Calculated properties

TASK gives a V_O–H pair near the monoclinic HfO2(001)/amorphous SiO2 heterointerface (within monoclinic HfO2, 0.2 Å away from interface no. 1) (remark: one site in one model; a metastable level in HSE06; the passivant doesn't stay bonded at the defect; includes a wider rearrangement of the stack; its depth differs with its charge; the same calculation in HSE06 missed its lab check) a defect level (+3/+2) measured from the valence band edge of monoclinic HfO2 of 4.38 eV.